Computed values

When a (001) slab of SnAg2Pd3 in P2/m, monoclinic (d_slab = 20.8 Å) is calculated with r2SCAN+SOC, the calculated band-gap energy is 0.00 eV.

When GaInNa2Se4 in I-4, tetragonal is calculated with PET-OMat-S (machine-learned potential), the G_VRH is 9.33 GPa, the E_VRH is 25.11 GPa, the elastic stiffness coefficient c11 is 48.14 GPa, the elastic stiffness coefficient c12 is 22.07 GPa, the elastic stiffness coefficient c13 is 24.12 GPa and the elastic stiffness coefficient c33 is 25.17 GPa.

We ran DFT-PBEsol on an Au substitutional on Ni in VNi2PO7 in Cm, monoclinic (sublattice concentration 1/6) and found that its largest on-site spin moment is 1.564 μ_B.

We ran DFT-HSE06 on CuRh2Si in P4/mmm, tetragonal and found that its DOS within ~0.4 eV of E_F is 0.280 states/eV per atom.

We ran DFT-PBEsol on SnCu2Sr in P6_3/mmc, hexagonal and found that its lattice parameter a is 4.413 Å, its unit-cell parameter c is 10.51 Å, its crystallographic density D_x is 6.246 g cm⁻³, its ⟨d_NN⟩ is 2.708 Å and its smallest interatomic separation is 2.587 Å.

When SnNbTa in I4mm, tetragonal is calculated with HISS+SOC, the DOS within ~0.2 eV of E_F is 0.326 states/eV per atom and the mean Fermi velocity ⟨v_F⟩ is 5.487 10⁵ m/s.

We ran DFT-r2SCAN on an isolated sheet of SnTiHfS6 in Cm, monoclinic (layer count 2) and found that its hole conductivity effective mass (directional harmonic mean) is 0.444 m₀.

We ran optB88-vdW on Al5Cu2AgCo2 in Cm, monoclinic and found that its calculated band-gap energy is 0.00 eV.

We ran BEEF-vdW on Ga3Fe13 in Amm2, orthorhombic and found that its calculated band-gap energy is 0.00 eV.

We ran AM05 on a Ge substitutional on In in ordered AuIn0.5Al1.5 in P-4m2, tetragonal (sublattice concentration 1/4) (remark: doubtful: it includes the strain energy of another functional's geometry) and found that its energy of substitution is 0.30 eV.

We ran DFT-r2SCAN on cubic double perovskite ReCrSr2O6 (remark: doubtful) and found that its DOS within ~0.4 eV of E_F is 0.225 states/eV per atom, its spin polarization around the Fermi energy is -98.83 % and its largest on-site spin moment is 2.536 μ_B.

When the neutral Ga self-interstitial in Ga2Au3Y in P-1, triclinic (vs. pure elements, 24 atoms/cell) is calculated with DFT-r2SCAN (remark: doubtful: it includes the strain energy of another functional's geometry), the energy of formation is 0.98 eV.

We ran DFT-PBEsol on KBS2 in R-3c, rhombohedral and found that its formation energy per atom is -0.87 eV atom⁻¹.

When neutral Te on the Se site in ordered ZnSe0.25Te0.75 in P3m1, trigonal (vs. pure elements, 32 atoms/cell) is calculated with DFT-PBEsol, the energy of formation is 0.41 eV.

When Pt22Al2Rh3 in P1, triclinic (two widely spaced dopants) is calculated with DFT-r2SCAN, the shortest Al–Al distance is 4.793 Å.

We ran MS-PBEl on a (010) slab of PtMo2Ti3 in Cmmm, orthorhombic (d_slab = 6.6 Å) and found that its DOS within ~0.2 eV of E_F is 1.118 states/eV per atom.